[r²SCAN] GeSi7 in R-3m, As substituting for Si (next to 6 Si), 1 in 28: lattice constant a = 4.900 Å, c = 25.04 Å, mean distance between the dopant and its 6 nearest neighbours = 2.542 Å, volume change per atom = 0.637 %
[SOGGA] Ta3WMo2 in P4/mmm, tetragonal (remark: doubtful: it includes the strain energy of another functional's geometry): E_f = -0.15 eV per atom
[PBEsol] B2 TiRu, lanthanum incorporated on the titanium sublattice (La(Ti)), 1 out of 16: lattice constant a = 3.076 Å, mean distance between the dopant and its 8 nearest neighbours = 2.767 Å, volume change per atom = 2.899 %
[r2SCAN+D3(BJ)] RbK2Ag3Sb2 in R-3m, rhombohedral, neutral rubidium vacancy (V(Rb)), 32-site supercell, all Δμ = 0 relative to the elemental phases (remark: doubtful: it includes the strain energy of another functional's geometry): energy of formation = 2.53 eV
[r²SCAN] Sc6AlN7 in I4/mmm, tetragonal, carbon incorporated on the nitrogen sublattice (C(N)) (site 2 of 4), 14.3% C doping (remark: doubtful: the k-mesh, or the interpolation on it, may be too coarse): mean distance between the dopant and its 6 nearest neighbours = 2.272 Å
[r²SCAN] LiSr2SiO4F in P21/m, Sn substituting for Si, 1 in 4: energy of substitution = 6.39 eV
[HSE06] sodium cyanamide in C2/m, monoclinic, (010) surface plane, 9.9 Å slab: computed direct band gap = 3.897 eV
[PET-OMat-S (machine-learned potential)] Ca3SiO in Imma, orthorhombic, palladium incorporated on the calcium sublattice (Pd(Ca)) (10-fold site), 1 out of 18: energy of substitution = 1.05 eV